{"formula": "monoclinic hafnium oxide", "sg": "P21/c, #14", "case": "Mg-on-Hf substitution complexed with a Ta-on-Hf substitution, charge 0, spin 1/2, about C1 symmetry, nucleus: Hf with 7 O at 2.04 to 2.23 Å, 2.23 Å from the atom with the most spin", "xc": "HSE", "remark": "this charge is never the stable one", "net spin on the atom (in its Voronoi cell) [electrons]": -0.011, "net p spin on the atom (in its PAW sphere) [electrons]": -0.001, "net d spin on the atom (in its PAW sphere) [electrons]": -0.011}
{"formula": "4H-silicon carbide", "sg": "P63mc, #186", "case": "Be-on-Si substitution complexed with a vanadium-on-Si substitution, 4H polytype, charge 0, spin 1/2, on the hexagonal site of Si and the quasi-cubic site of Si, about C1 symmetry, nucleus: Si with 4 C at 1.86 to 1.90 Å, 1.86 Å from the atom with the most spin, the 3rd highest in isotropic coupling's size of 3 such", "xc": "DD-PBE0 on HSE06 geometries", "net spin on the atom (in its Voronoi cell) [electrons]": 0.004}
{"formula": "ordered Hf0.5Zr0.5O2", "sg": "Pc, #7", "case": "Al-on-Hf substitution complexed with a Si-on-Hf substitution, polar orthorhombic phase, Hf and Zr in alternate (001) planes, charge 0, spin 1/2, about C1 symmetry, nucleus: Hf with 7 O at 2.05 to 2.37 Å, 3.6 Å from the atom with the most spin", "xc": "r2SCAN on HSE06 geometries", "remark": "a lower, rearranged state exists", "net spin on the atom (in its Voronoi cell) [electrons]": 0.001}
{"formula": "silicon-I", "case": "Se at a substitutional site complexed with Ni at an interstitial site, charge +1, spin 1/2, about Cs symmetry, nucleus: Si with 4 Si at 2.35 to 2.36 Å, 5.8 Å from the atom with the most spin, mean of 2 alike", "xc": "r2SCAN on HSE06 geometries", "remark": "probably depends on the cell's size", "net spin on the atom (in its Voronoi cell) [electrons]": 0.007}